At the DFT-HSE06 level, monoclinic MoDyO4Cl (C2/m) (remark: 4f levels left out) shows a theoretical direct band gap of 4.22 eV.
At the GW (G0W0@r²SCAN) level, B2 KCl (Pm-3m) shows a theoretical energy gap of 8.31 eV. When KCl (phase not stated) is measured, the band gap is 8.5 eV (77 K).